DFT results

Formula  Space group  System  Method  Remark  Result
gas-phase complex formed between PtCl2(CO)2 and CH3CH(CH3)OH before protolysis releases HCl and leaves Pt(CH3CH(CH3)O)Cl(CO)2  -  spin multiplicity 1  ωB97X-D3(BJ)  -  scissile Pt–Cl bond distance 2.30 Å; MBO of the Pt–Cl bond that breaks in the reaction 0.78; scissile H–O bond distance 0.97 Å; MBO of the H–O bond that breaks in the reaction 0.95; distance between the Pt and O atoms that become bonded in the reaction 3.21 Å; Mayer bond index of the Pt-O bond that the reaction creates 0.06
the aqueous reaction H3PO4 + GaCl2(SbH2)(H2O) → P(O)(OH)2(OGaCl2(H2O)) + SbH3  -  undissociated molecules at 1 mol/L in pure water, no explicit solvent  PBE0-D3(BJ)/SMD//B3LYP-D4  checked against only a few measurements  reaction Gibbs energy ΔrG at 25 °C -11.8 kJ/mol
monoclinic Ga2O3  -  Ga-site Mg adjacent to O-site C (MgGa–CO), lowest-energy configuration for each charge state  DFT-r2SCAN  the pair may not be bound; not checked against measurements  relaxation volume (charge state -2, electron reservoir at the VBM) 13.4 Å3; relaxation volume in charge state -2 with the Fermi level at the conduction band minimum -1.1 Å3
diamond cubic Si  Fd-3m  interstitial Pt (Pt(i)), charge +1, spin 1/2, about C2h symmetry, nucleus: Si with 4 Si at 2.34 to 2.36 Å, 2.34 Å from the atom with the most spin, mean of 2 alike  DFT-HSE06  probably depends on the cell's size; the isotropic part lacks core polarization  isotropic ²⁹Si hyperfine parameter A_iso 4.62 MHz; anisotropic part b of the silicon-29 hyperfine interaction (where A∥ = a + 2b) -0.96 MHz
amorphous In-Ga oxide (In:Ga = 1:5)  -  Ga atom (bonded to 5 O; 2.50 Å from the defect) at interstitial H (charge -1; as a hydroxyl; nearest metals Ga at 2.5 Å, Ga at 2.5 Å, Ga at 2.7 Å, Ga at 3.0 Å and Ga at 3.1 Å)  DFT-r2SCAN  not checked against measurements; a learned potential made the glass; metals trap two of the electrons, and in HSE06 such forms are almost never as stable as charge +1; includes a lasting rearrangement of the glass; without the cell's charged background, about 0.2 eV higher per unit of positive charge; with the core hole its sign may differ  Ga 1s BE shift (initial state only) vs. mean Ga BE of the defect-free film 0.04 eV; Ga 1s binding energy shift in the initial-state approximation, relative to the same atom without the defect 0.11 eV
amorphous indium gallium zinc oxide (In:Ga:Zn = 5:1:6 in atomic ratio) with interstitial hydrogen  -  averaged over sites  DFT-HSE06  a learned potential made the glass; not checked against measurements  lowest single-hop barrier, charge +1, proton hopping to another O 0.62 eV
amorphous Al2O3 on amorphous InGaZnO4  -  In atom (bonded to 6 O at 2.08 to 2.42 Å; 3.3 Å from the defect's centre; 4.4 Å into the amorphous InGaZnO4 from the interface) at a Ga vacancy with added 2 H (charge -1; 2.0 Å into the amorphous InGaZnO4 from the interface) in a stack  HSE06 ΔSCF  atoms' shifts narrowly missed their lab check; one small model of the interface; includes a wider rearrangement of the stack; a lower structure may be missing  EB(In 3d, with defect) − EB(In 3d, same atom without defect) -0.39 eV
bare Mo(110)  -  Mo atom (bonded to 6 C, and to Mo of the surface) of intact adsorbed Mo(CO)6, coverage 0.89 per nm²  PBEsol ΔSCF on r²SCAN+rVV10 geometries  its lab check passed, but had no case like this; partly dissociated, with a bond stretched by over 18%; less sure for a transition metal in a compound  Mo 3d5/2 BE (vs. EF, one-point calibration to experiment) 228.02 eV; ΔBE(Mo 3d5/2) vs. the substrate peak 0.12 eV
cubic BP  -  P-site Cl (ClP), net charge +2 per defect, number density 1 x 10^20/cm^3, scattering by free charge carriers excluded  PBEsol (partly with r²SCAN force constants) + T-matrix and Boltzmann transport  the same calculation in r2SCAN missed its lab check on dopants that give free carriers; from a small supercell, whose images affect the defect strongly  average inverse relaxation time for phonon-defect scattering at 1.5 THz (mass term only) 0.00080 ns⁻¹; average inverse relaxation time for phonon-defect scattering at 2 THz (mass term only) 0.0026 ns⁻¹; average inverse relaxation time for phonon-defect scattering at 3 THz (mass term only) 0.015 ns⁻¹; average inverse relaxation time for phonon-defect scattering at 4 THz (mass term only) 0.056 ns⁻¹; average inverse relaxation time for phonon-defect scattering at 6 THz (mass term only) 0.61 ns⁻¹; average inverse relaxation time for phonon-defect scattering at 8 THz (mass term only) 2.7 ns⁻¹
a-HfO2 slab with 6.7 surface OH per nm²  -  reaction O-H* + Ti(NMe2)4 → O-Ti(NMe2)3* + HNMe2 (Ti(NMe2)4 = tetrakis(dimethylamido)titanium), 1.19 nm² periodic slab model  optB88-vdW//r²SCAN+rVV10  not checked against measurements; one patch of a glass that a learned potential made; other bonds change too  ΔE_rxn (separated reactants → adsorbed products) -2.55 eV; reaction energy from the separated reactants to the separated products -1.70 eV; desorption energy of the gaseous by-product 0.84 eV
Nb2N  P-31m  Mo migration by the vacancy mechanism, on Nb's site, paired with a vacancy of Nb, rich limits set by the pure elements or spontaneous vacancies, ignoring other compounds  DFT-r2SCAN  this method missed its lab check; a lower path may be missing; diffusion in real samples may be far faster  Ea for diffusion, equilibrium cv, Nb-rich 5.97 eV; Ea for diffusion, equilibrium cv, N-rich 4.39 eV
hydrogen interstitial in melt-quenched amorphous InGaZnO4 (3 K/ps)  -  mean over samples, EF = E_CBM, vs. ½H2  HSE06 (relaxed in HSE06)  a learned potential made the glass; not checked against measurements  formation energy of the energetically most favourable site, charge +1 -0.92 eV; defect formation energy at the lowest-energy site (q = -1, only the hydride counted for q = -1) 0.77 eV
non-crystalline In–Ga–Zn oxide with [In]:[Ga]:[Zn] = 2:1:1  -  O atom (bonded to 2 In and 2 Ga; 3.56 Å from the defect) at interstitial H (charge +1; as a hydroxyl; nearest metals In at 2.6 Å, In at 2.8 Å, Ga at 2.8 Å, In at 2.9 Å and Ga at 3.1 Å)  DFT-r2SCAN  such values missed their lab check; a learned potential made the glass  C_Q (e²qQ/h) of ¹⁷O -3.13 MHz; electric-field-gradient (EFG) asymmetry η 0.70
w-GaN:B with B at 4.17% of cation sites  -  (0001) film, εxx = εyy = -1%, single SQS cell (Ga46B2N48), single ferroelectric domain  DFT-PBEsol  not checked against measurements  piezoelectric modulus e33 0.60 C/m2; piezoelectric modulus e31 -0.51 C/m2; piezoelectric modulus e15 -0.33 C/m2; e31,f -0.66 C/m2
reaction CH* → C* + H* on Si-terminated tetragonal WSi2(112)  -  -  r²SCAN+rVV10//rev-vdW-DF2  the same calculation in rev-vdW-DF2 missed its lab check; the surface itself rearranges  forward barrier Ea,fwd, referenced to the adsorbed reactant 2.04 eV
one As atom in Cu(100) (substitutional site, top surface layer)  -  -  r²SCAN+rVV10 on rescaled rev-vdW-DF2 geometries  the same calculation in rev-vdW-DF2 missed its lab check on pure metals  substitutional impurity formation energy (μ_As set by gaseous AsH3 minus 3/2 H2, μ_Cu by bulk solid Cu) -1.62 eV; energy change on moving the impurity to this site from an equivalent site 5.4 Å below the surface -1.19 eV